Crystal	Symmetry	Case	Functional	Result
orthorhombic LaScC	Pmmn, No. 59	neutral nitrogen in an interstitial position (N_i), 36-atom supercell	HSEsol	electronic density of states near the Fermi level (within about 0.4 eV) 0.522 states/eV per atom
WC-type NbN	P-6m2	-	HSE06 hybrid DFT	electronic density of states near the Fermi level (within about 0.4 eV) 0.044 states/eV per atom
monoclinic Fe4Pt3Ni5	Pm, No. 6	neutral nickel-site vacancy (V_Ni) (site 3 of 3), 24-atom supercell	r2SCAN meta-GGA	electronic density of states near the Fermi level (within about 0.4 eV) 0.727 states/eV per atom; spin polarization around the Fermi energy -59.35 %; total spin magnetic moment of the cell 34.15 μB; highest spin magnetic moment among all atomic sites 3.212 μB
tetragonal U2Ir2Sn	P4/mbm, No. 127	-	r2SCAN meta-GGA	electronic density of states near the Fermi level (within about 0.4 eV) 1.245 states/eV per atom; spin polarization around the Fermi energy 52.12 %; highest spin magnetic moment among all atomic sites 1.788 μB